| compound | system | functional | remark | adsorption energy (negative if bound) [eV] |
|---|---|---|---|---|
| Al(OiPr)3 adsorbed on α-cristobalite SiO2(101) with 4.9 single silanols per nm² | coverage 0.61 per nm², intact | ωB97M-V//r²SCAN+rVV10 | the same calculation in r2SCAN+rVV10 missed its lab check; counts from the monomer, though the vapour can be largely dimers | -2.12 |